DFT results

## ScTaP (Pnma)
r2SCAN results
calculated band-gap energy (incl. SOC): 0.00 eV

## LaPtAu$_2$ (#15)
r2SCAN results
calculated band-gap energy (incl. SOC): 0.00 eV

## LiAgPb2Br6 (R3)
HSE06 results
calculated band-gap energy (incl. SOC): 3.11 eV
calculated lowest direct bandgap including spin-orbit interaction: 3.11 eV

## SbAs2P (Pm)
HSE06 results
calculated band-gap energy (incl. SOC): 0.00 eV